AlMn₄Hf in F-43m / r2SCAN / lightness in the CIE L*a*b* color space: 83 / colour parameter a*: 1 / b* value: 7 / chroma (C*ab): 7
IrKH₂Cl₈ in P-1 / r2SCAN+rVV10 / H NQCC (absolute value): 0.142 MHz / highest-frequency H NQR line: 0.107 MHz
Al₂Ba₂Ge₂P in C2/m / r2SCAN / average interband contribution to Im(ε) in the 800–2500 nm range: 9.2
RbTh₂P₃O₁₂ in C2/c / r2SCAN / Th NQCC (absolute value): 1856 MHz / highest-frequency Th NQR line: 526 MHz
C₁₆H₁₆O₄S in P-1 / r2SCAN+rVV10 / electron band mass: 29.00 m0
NiWZr₂ in P4/mmm / r2SCAN / occupation n_4d per Zr atom: 3.1 / occupied Zr 4d band center relative to the Fermi level: -2.13 eV / occupation n_5d per W atom: 5.1 / occupied W 5d band center relative to the Fermi level: -1.69 eV / occupation n_3d per Ni atom: 8.8 / occupied Ni 3d band center relative to the Fermi level: -2.12 eV
PdNiTa in Cmcm / r2SCAN / bulk modulus B0: 225 GPa
In₆Dy₁₁Si₄ in I4/mmm / r2SCAN / Bader volume averaged over Dy sites: 19.0 Å^3 / Bader volume averaged over In sites: 31.8 Å^3 / Bader volume averaged over Si sites: 32.1 Å^3
Pu₃SrRb₂O₁₂ in P-1 / r2SCAN / net spin moment: 0.11 μ_B/atom
cesium tetrabromopalladate (Cs₂PdBr₄) in P4/mmm / r2SCAN+rVV10 / in-plane electron effective mass m*ab: 0.74 m0 / electron effective mass along c: 30 m0
PbNaF₃ in R3c / r2SCAN / mean atomic volume: 15.8 Å³/atom
Pt₆IrRh in P4/mmm / r2SCAN / occupation n_4d per Rh atom: 8.2 / occupied Rh 4d band center relative to the Fermi level: -2.56 eV / occupation n_5d per Ir atom: 7.9 / occupied Ir 5d band center relative to the Fermi level: -3.23 eV / occupation n_5d per Pt atom: 8.9 / occupied Pt 5d band center relative to the Fermi level: -3.72 eV
K-dawsonite (potassium aluminum hydroxycarbonate) / r2SCAN + spin-orbit coupling / spin-orbit-induced spin splitting in the valence band: 0.00 meV / coefficient α of the SOC-induced valence-band spin splitting: 0.00 eV Å / conduction-band spin splitting Δc: 0.00 meV / conduction-band spin-splitting coefficient α: 0.00 eV Å
TiNpCdO₆ in P-31c / r2SCAN shifted to the HSE06 gap / index of refraction at 589 nm for light polarized perpendicular to the c-axis: 2.37 / refractive index nc at 589 nm: 2.08
Cr₃WB₂ in Fmm2 / r2SCAN / largest magnetic moment from the spin density integrated over an atomic sphere: 1.06 μ_B / mean spin-splitting energy over the uppermost 1 eV of the occupied bands: 0.032 eV / splitting between spin-up and spin-down bands averaged over the bottom 1 eV of empty states: 0.037 eV / relative energy of the lowest-lying non-altermagnetic spin structure (lowest altermagnet taken as zero): -4.9 meV per magnetic atom
ZnIr₂Co in R3m / r2SCAN / Bader volume averaged over Co sites: 10.2 Å^3 / Bader volume averaged over Ir sites: 16.2 Å^3 / Bader volume averaged over Zn sites: 10.8 Å^3
zirconium diantimonide (ZrSb₂) in I4/mcm / r2SCAN / N_4d(EF) of Zr in states/(eV·Zr atom): 0.20 / N_5s(EF) of Sb in states/(eV·Sb atom): 0.003 / N_5p(EF) of Sb in states/(eV·Sb atom): 0.081
ErScO2Se in P21/m / r2SCAN / electron band mass: 0.82 m0
Hg₂Ge₂AsP₃ in C2 / HSE06 + spin-orbit coupling / hole effective mass along the heaviest direction: 0.46 m0 / mdh*: 0.25 m0 / valence-band effective DOS at 300 K: 3.1e+18 cm⁻³
Ag₂BaGeF₈ in P2/m / r2SCAN / Bader volume averaged over Ag sites: 20.8 Å^3 / Bader volume averaged over Ba sites: 24.8 Å^3 / Bader volume averaged over Ge sites: 5.5 Å^3 / Bader volume averaged over F sites: 13.9 Å^3
Al₅La₁₀Br₄ in I4/mcm / r2SCAN+rVV10 / net spin moment: 0.00 μ_B/atom
Sn₅SrSe₆ in C2/m / r2SCAN+rVV10 / single-crystal elastic constant C44: 42.3 GPa / single-crystal elastic constant C55: 42.1 GPa / single-crystal elastic constant C66: 24.7 GPa / single-crystal elastic constant C15: -14.9 GPa / single-crystal elastic constant C25: 24.9 GPa / single-crystal elastic constant C35: 4.9 GPa
PaBiK₂O₆ in Fm-3m / r2SCAN / calculated smallest valence-to-conduction band separation at the same k-point: 2.24 eV / calculated band-gap energy (incl. SOC): 1.94 eV
AuPtPd₂Ba₆ in R3 / r2SCAN / ΔHf: -0.59 eV/atom
CdPtF6 in R-3 / r2SCAN + spin-orbit coupling / spin-orbit-induced spin splitting in the valence band: 0.00 meV / coefficient α of the SOC-induced valence-band spin splitting: 0.00 eV Å / conduction-band spin splitting Δc: 0.00 meV / conduction-band spin-splitting coefficient α: 0.00 eV Å
Sn₂K₂S₃ in I2₁3 / r2SCAN+rVV10 / occupied S 3p band center relative to the valence band maximum: -2.34 eV
YCeO₂Te in I4mm / HSE06 / calculated band gap: 2.21 eV
AlAuNb₆ in Pm-3 / r2SCAN / magnetic moment on the niobium atom: 0.18 μ_B / magnetic moment on the gold atom: 0.08 μ_B
V3O2F6 in P-1 / r2SCAN+U / Bader volume averaged over V sites: 7.5 Å^3 / Bader volume averaged over O sites: 12.7 Å^3 / Bader volume averaged over F sites: 13.3 Å^3
CoYBa₂O₅ in P2₁ / r2SCAN+U / nearest-neighbour Co–O distance: 1.77 Å / nearest-neighbour Y–O distance: 2.16 Å / nearest-neighbour Ba–O distance: 2.68 Å
NiNbB₃ in Cmcm / r2SCAN / ε1 at 633 nm: 4.5 / imaginary part of the dielectric constant at a wavelength of 633 nm: 24
PdRuSrAs₂ in I-4m2 / r2SCAN / unscreened plasma frequency: 3.75 eV / root-mean-square Fermi velocity: 3.96 ×10⁵ m/s / product of resistivity and mean free path: 15.6 ×10⁻¹⁶ Ω m² / ħω_p,min: 3.32 eV / largest intraband plasma frequency: 3.95 eV / electrical resistivity times electron mean free path (ρ·λ) for transport along the best axis: 13.8 ×10⁻¹⁶ Ω m²